Computed values

Calculations on a (001)-oriented surface of monoclinic rubidium hafnium oxide (Rb₂HfO₃) (space group P2₁/m) with DFT (r2SCAN) yield a surface energy σ of 0.29 J m-2.